Computed values

Within r2SCAN+D3(BJ), a rhenium substitutional on tin in LiNbO3-type ZnSnO₃ (substituted fraction x = 1/8) is found to have a total spin moment per cell of 3 μ_B and a highest spin moment of any atom of 1.745 μ_B.
Within vdW-DF2, a chlorine substitutional on selenium (site 2 of 2) in SeS (space group P2₁2₁2₁, no. 19) (substituted fraction x = 1/16) is found to have a total spin moment per cell of 0.999 μ_B and a highest spin moment of any atom of 0.291 μ_B.
Within DFT (PBEsol), Lu substituting for U in UPt2Si2 (space group Fmmm) (1 in 6) (remark: doubtful: the moment doesn't fit the electron count, so bands are partly filled on this k-mesh) is found to have a total spin moment per cell of 2.702 μ_B and a highest spin moment of any atom of 1.969 μ_B.
A gallium substitutional on indium in GdInO₃ (space group P6₃cm, no. 185) (substituted fraction x = 1/6) was studied in r2SCAN meta-GGA, where its total spin moment per cell equals 42 μ_B and its highest spin moment of any atom equals 6.925 μ_B.